Calculated properties

Compound	Symmetry	System	Theory	Remark	Result
MnFeTe2	Pmma	(011) surface	r²SCAN+rVV10	-	E_surf 0.39 J/m^2
mercury cadmium telluride (Hg₃Cd₂Te₅)	I4̄m2, #119	-	r²SCAN+rVV10	-	ΔEf -0.30 eV per atom
yttrium scandium silicide (Y₃ScSi₃)	P6₃/mcm, #193	-	r2SCAN	-	average volume per atom 26.4 Å3/atom
intermetallic Rb₂Au₂Sn	Fdd2, #43	-	r2SCAN	-	ΔEf -0.41 eV per atom
platinum chromium oxide (PtCrO₂)	R3̄m, #166	-	r²SCAN+U	-	ΔEf -1.65 eV per atom
LiGaI4	P21/c	-	r²SCAN+rVV10	-	total magnetic moment per atom 0.00 μB per atom
O3-type NaCrS2	R-3m	-	r2SCAN	-	maximum spin polarization of the current over all directions 0.00 %; max. AM spin splitting 0.00 eV; average altermagnetic (AM) splitting of opposite-spin bands 0.000 eV
WSeF₂	P42₁2, #90	NM calculation	r²SCAN+U+rVV10	-	calculated density 6.44 g/cm^3
Ba2Bi2OSe4	C2/m	-	r2SCAN	-	calculated density 6.40 g/cm^3; energy relative to competing phases 38 meV atom⁻¹; E_coh per atom 3.88 eV per atom
iron oxide (Fe₅O₈)	P2₁/c, #14	-	r²SCAN+U	-	maximum atomic magnetic moment μ_max 3.86 Bohr magnetons; spontaneous magnetization 0.00 T; min(E_non-FM) − EFM -189 meV per magnetic atom
full-Heusler Fe2NbAl	Fm-3m	(110) surface, no spin	r2SCAN	-	E_surf 3.02 J/m^2
ZrO2	P21/m	-	r2SCAN	-	total magnetic moment per atom 0.00 μB per atom
potassium dysprosium fluoride (K₃DyF₆)	P3̄1m, #162	-	r2SCAN	4f moments left out	total magnetic moment per atom 0.00 μB per atom
bismuth manganese hafnium sulfide (Bi₂MnHfS₆)	C2/m, #12	-	r2SCAN	-	average volume per atom 22.3 Å3/atom
lithium lutetium oxide (LiLuO₂)	I4₁/amd, #141	-	DD-RSH-CAM with spin-orbit coupling	-	computed energy band gap 7.50 eV
monoclinic CrS(011)	-	-	r2SCAN	-	E_surf 0.72 J/m^2
manganese uranium oxide (Mn₆UO₁₂)	P1̄, #2	-	r2SCAN	-	average volume per atom 11.4 Å3/atom
NiSiTe₃	R3̄, #148	-	a learned potential, on a structure that the potential relaxed and DFT didn't	-	volume after relaxation with a machine-learning interatomic potential instead of DFT 24.62 Å3/atom; ΔEf with both energy and relaxation from an ML potential instead of DFT -0.142 eV per atom; MLIP energy above competing phases (MLIP-relaxed structure, no DFT relaxation) 77 meV atom⁻¹
ruthenium vanadium oxide (Ru₂VO₅)	P1, #1	-	r²SCAN+U	-	calculated density 6.54 g/cm^3; energy relative to competing phases 83 meV atom⁻¹
barium manganese bismuth arsenide (BaMn₂BiAs)	I4mm, #107	-	r2SCAN	-	average volume per atom 26.5 Å3/atom
MgCrN2	R-3m	-	r2SCAN	-	bulk modulus B0 210 GPa
GaSnNO₄	Pmn2₁, #31	-	r²SCAN+rVV10	-	average volume per atom 12.8 Å3/atom
Y₂CoSe₂F₄	R3m, #160	-	r²SCAN+rVV10	-	computed smallest direct gap 0.86 eV
MnIrSi	P-62m	-	r2SCAN	-	average volume per atom 14.0 Å3/atom